DFT results

Q: What does r²SCAN+SOC give for the (11-20) facet of La-Y-Sc-In compound LaY2ScIn4 in R-3m, rhombohedral (13.1 Å thick film) (remark: doubtful: it includes the strain energy of another functional's geometry)?
A: The surface energy σ is 0.89 J m-2.

Q: What does DFT-PBEsol give for isokite (CaMgPO4F)?
A: The theoretical maximum bandgap in the neighbourhood of the Fermi energy is 5.711 eV and the theoretical gap between the highest occupied and lowest unoccupied levels is 5.711 eV.

Task: estimate the DFT-HSE06 result for the (100) surface of BaCo2B2 in I4/mmm (12.6 Å film).
Answer: work function Φ 3.25 eV

Q: What does BEEF-vdW give for the Y-Sc-Pt-Ag compound YScPt2Ag2 in Pm, monoclinic (remark: doubtful: it includes the strain energy of another functional's geometry)?
A: The excess enthalpy over a mechanical mixture of Cmcm YPtAg and Cmcm ScPtAg is 20.12 meV/atom.

Task: estimate the TM result for the Ta-Mo compound TaMo8 in I4/mmm, tetragonal.
Answer: theoretical bandgap energy 0.00 eV

Q: What does DFT-PBEsol give for the (001) surface of WIrCo2 in Cmcm (8.3 Å film)?
A: The work function Φ is 5.33 eV.

Task: estimate the v2-sregTM result for the (110) facet of Zr-Pd-Ga compound Zr2PdGa in P4/mmm, tetragonal (8.5 Å thick film).
Answer: N(E) within ~0.2 eV of EF 1.071 states/eV per atom

Task: estimate the DFT-PBEsol result for the (110) surface of Fe4Al3Si in P4/mmm (4.0 Å film).
Answer: avg. NN distance rNN 2.454 angstrom, film thickness measured between the outermost atomic centers 2.872 angstrom and separation of the closest pair of atoms 2.384 angstrom

Task: estimate the B3LYP result for Y2Ag2SeSTe2 in Cm (remark: doubtful: it includes the strain energy of another functional's geometry).
Answer: excess enthalpy over a mechanical mixture of R-3m YAgSeTe and R-3m YAgSTe 8.738 meV/atom

Task: estimate the DFT-PBEsol result for the aluminum indium gallium oxide Al5InGa6O18 in P1, triclinic (remark: doubtful).
Answer: hole effective mass mh* harmonically averaged over directions 4.688 m0

Task: estimate the r²SCAN+D3(BJ)-ATM+SOC result for V_Ru^{×} (next to 3 Mo, 8 Ru and 1 W) in ordered W0.25Mo0.75Ru3 in P-6m2, hexagonal (48-atom supercell, elemental reference states) (remark: doubtful: it includes the strain energy of another functional's geometry).
Answer: formation energy 2.88 eV

Task: estimate the DFT-r2SCAN result for the (10-10) facet of Mg-Y-Ag-Zn compound Mg3Y3AgZn2 in P-62m, hexagonal (19.4 Å thick film).
Answer: N(E) within ~0.2 eV of EF 0.914 states/eV per atom

Q: What does MACE-MPA-0 (machine-learned potential) give for Nb_Ti in Ti2CAs in R-3m, rhombohedral (1 out of 14)?
A: The energy of substitution is 0.60 eV.

Task: estimate the DFT-HSE06 result for the (100) surface of Hf2TiNbN4 in I-4m2 (11.0 Å film) (remark: doubtful: it includes the strain energy of another functional's geometry).
Answer: surface energy σ 1.41 J m-2

Task: estimate the DFT-PBEsol result for the (010) facet of RhAsS in Pmn21, orthorhombic (9.4 Å thick film) (remark: doubtful).
Answer: work function Φ 4.65 eV

Task: estimate the r²SCAN+rVV10 result for Zr substituting for Ti in SrTiF5 in C2/c (1 in 4) (remark: doubtful: it includes the strain energy of another functional's geometry).
Answer: energy of substitution 0.02 eV

Task: estimate the r²SCAN50 result for Sn substituting for Sb in Al5As3Sb2 in Cm (1 in 6).
Answer: theoretical gap between the highest occupied and lowest unoccupied levels 0.000 eV

Task: estimate the r²SCAN+SOC result for V_Nb^{×} (site 3 of 3) in Ti-Nb-Mo compound TiNb5Mo6 in Immm, orthorhombic (24-atom supercell, elemental reference states) (remark: doubtful: it includes the strain energy of another functional's geometry).
Answer: formation energy 4.57 eV

Task: estimate the DFT-PBEsol result for V_Si^{×} in Hg4SiSe6 in Cc, monoclinic (44-atom supercell, elemental reference states).
Answer: formation energy 2.69 eV

Q: What does PET-OMat-S (machine-learned potential) give for the Ta-Fe-Pt compound Ta4FePt in P4/mcc, tetragonal?
A: The lowest q = 0 optical phonon frequency ν_opt (minus sign if imaginary) is 77.26 cm^-1.

Task: estimate the DFT-r2SCAN result for the (010) facet of scandium cobalt silicide Sc2CoSi2 in C2/m, monoclinic (5.9 Å thick film).
Answer: N(E) within ~0.2 eV of EF 0.845 states/eV per atom

Q: What does rev-vdW-DF2 give for the (100) facet of lanthanum palladium gallium germanide LaPd2GaGe in P4/nmm, tetragonal (4.3 Å thick film) (remark: doubtful: it includes the strain energy of another functional's geometry)?
A: The surface energy σ is 1.29 J m-2.

Q: What does rev-vdW-DF2 give for the (110) facet of Tl2WCl4Br2 in C2/m, monoclinic (11.4 Å thick film)?
A: The theoretical bandgap energy is 0.00 eV.

Task: estimate the DFT-PBEsol result for Ti8Al in I4/mmm.
Answer: N(E) within ~0.4 eV of EF 1.328 states/eV per atom